compound & space group & system & method & remark & result \\
\hline
YCoSi2 & Cmcm & r2SCAN structure, axes c < a < b & r2SCAN + SOC + Boltzmann transport with a constant mean free path & the same calculation in r2SCAN missed its lab check; so anisotropic that a polycrystal's value can lie far from the mean & ordinary RH at 295 K (H ∥ a, low-field limit, negative if electron-like) 2.55 ×10⁻¹⁰ m³/C; low-field Hall coefficient R0 for H ∥ b at T = 295 K 0.659 ×10⁻¹⁰ m³/C; weak-field ordinary Hall constant at 295 K for a c-axis field (positive if hole-like) 1.82 ×10⁻¹⁰ m³/C; ordinary ⟨RH⟩ (295 K, B → 0, orientation average) 1.68 ×10⁻¹⁰ m³/C \\
Hf2 Pd1 & Fd-3m, cubic & structure optimized with r2SCAN & r2SCAN + Boltzmann transport with a constant mean free path & this method missed its lab check; it has a gap, or nearly one, in some functional, so may be no metal & normal Hall coefficient at 295 K (low field, negative for n-type conduction) 4.58 ×10⁻¹⁰ m³/C \\